Simulation summary

1. hexagonal LaCo6Sn4 [P-6m2]: r²SCAN mean Bader atomic volume of lanthanum 22.1 Å^3, mean Bader atomic volume of cobalt 14.5 Å^3, mean Bader atomic volume of tin 21.3 Å^3
2. triclinic C18H14N4O2 [P-1]: r²SCAN+rVV10 mean Bader atomic volume of carbon 9.4 Å^3, mean Bader atomic volume of hydrogen 5.3 Å^3, mean Bader atomic volume of oxygen 17.2 Å^3, mean Bader atomic volume of nitrogen 15.5 Å^3
3. cubic Y2RuZn [Fm-3m]: r²SCAN mean Bader atomic volume of yttrium 15.7 Å^3, mean Bader atomic volume of ruthenium 29.9 Å^3, mean Bader atomic volume of zinc 22.1 Å^3
4. rhombohedral Rb2KAl3F12 [R-3m]: r²SCAN mean Bader atomic volume of rubidium 27.7 Å^3, mean Bader atomic volume of potassium 17.6 Å^3, mean Bader atomic volume of aluminum 3.0 Å^3, mean Bader atomic volume of fluorine 14.5 Å^3
5. monoclinic Ca4CeN4 [C2/m]: r²SCAN mean Bader atomic volume of calcium 14.9 Å^3, mean Bader atomic volume of cerium 17.1 Å^3, mean Bader atomic volume of nitrogen 20.9 Å^3
6. tetragonal MoP (molybdenum monophosphide) [I41md]: r²SCAN mean Bader atomic volume of molybdenum 13.6 Å^3, mean Bader atomic volume of phosphorus 15.3 Å^3
7. orthorhombic Y5In2Ga [Pbam]: r²SCAN mean Bader atomic volume of yttrium 19.8 Å^3, mean Bader atomic volume of indium 41.8 Å^3, mean Bader atomic volume of gallium 38.1 Å^3
8. Pd2AgGa8 [C2/m]: r²SCAN mean Bader atomic volume of palladium 19.1 Å^3, mean Bader atomic volume of silver 20.1 Å^3, mean Bader atomic volume of gallium 17.2 Å^3
9. CrTiTe4 [P2/m]: r²SCAN+rVV10 mean Bader atomic volume of chromium 11.9 Å^3, mean Bader atomic volume of titanium 10.8 Å^3, mean Bader atomic volume of tellurium 35.5 Å^3
10. rhombohedral Mn4Co3 [R-3]: r²SCAN mean Bader atomic volume of manganese 11.2 Å^3, mean Bader atomic volume of cobalt 12.8 Å^3
11. Hf4N3 [R3m]: r²SCAN mean Bader atomic volume of hafnium 14.1 Å^3, mean Bader atomic volume of nitrogen 11.8 Å^3
12. orthorhombic DyNiGa2 [Cmcm]: r²SCAN mean Bader atomic volume of dysprosium 16.6 Å^3, mean Bader atomic volume of nickel 15.7 Å^3, mean Bader atomic volume of gallium 17.8 Å^3
13. orthorhombic ordered ZnBr0.5Cl1.5 [Pmm2]: r²SCAN+rVV10 mean Bader atomic volume of zinc 12.7 Å^3, mean Bader atomic volume of bromine 33.9 Å^3, mean Bader atomic volume of chlorine 29.5 Å^3
14. rhombohedral NiCr3(OH)6Cl2 [R-3m]: r²SCAN+U mean Bader atomic volume of nickel 9.3 Å^3, mean Bader atomic volume of chromium 11.6 Å^3, mean Bader atomic volume of oxygen 14.4 Å^3, mean Bader atomic volume of hydrogen 2.1 Å^3, mean Bader atomic volume of chlorine 29.7 Å^3
15. PdPuOTe2 [P4/nmm]: r²SCAN mean Bader atomic volume of palladium 18.6 Å^3, mean Bader atomic volume of plutonium 18.6 Å^3, mean Bader atomic volume of oxygen 11.6 Å^3, mean Bader atomic volume of tellurium 31.1 Å^3
16. rhombohedral LiNpSeS [R3m]: r²SCAN mean Bader atomic volume of lithium 4.1 Å^3, mean Bader atomic volume of neptunium 21.3 Å^3, mean Bader atomic volume of selenium 35.5 Å^3, mean Bader atomic volume of sulfur 32.0 Å^3
17. orthorhombic Hf5ZrZn6 [Immm]: r²SCAN mean Bader atomic volume of hafnium 16.7 Å^3, mean Bader atomic volume of zirconium 16.4 Å^3, mean Bader atomic volume of zinc 18.8 Å^3
18. orthorhombic BaGeOF4 [Pbcm]: r²SCAN mean Bader atomic volume of barium 23.0 Å^3, mean Bader atomic volume of germanium 5.7 Å^3, mean Bader atomic volume of oxygen 12.9 Å^3, mean Bader atomic volume of fluorine 13.2 Å^3
19. rhombohedral La3Rh2Ir7 [R-3m]: r²SCAN mean Bader atomic volume of lanthanum 19.0 Å^3, mean Bader atomic volume of rhodium 15.5 Å^3, mean Bader atomic volume of iridium 18.9 Å^3
20. Ta3Mn [P4/mmm]: r²SCAN mean Bader atomic volume of tantalum 16.8 Å^3, mean Bader atomic volume of manganese 14.3 Å^3
21. Ba3SnGe2O8 [P-3m1]: r²SCAN mean Bader atomic volume of barium 24.6 Å^3, mean Bader atomic volume of tin 17.1 Å^3, mean Bader atomic volume of germanium 8.0 Å^3, mean Bader atomic volume of oxygen 16.0 Å^3
22. orthorhombic Ca2Co2Ir3B4 [Fmmm]: r²SCAN mean Bader atomic volume of calcium 12.3 Å^3, mean Bader atomic volume of cobalt 12.3 Å^3, mean Bader atomic volume of iridium 18.4 Å^3, mean Bader atomic volume of boron 9.1 Å^3
23. tetragonal BaCu6As4 [I4/mmm]: r²SCAN mean Bader atomic volume of barium 26.2 Å^3, mean Bader atomic volume of copper 13.6 Å^3, mean Bader atomic volume of arsenic 22.3 Å^3
24. tetragonal Mn3Ir [P4/mmm]: r²SCAN mean Bader atomic volume of manganese 12.2 Å^3, mean Bader atomic volume of iridium 20.3 Å^3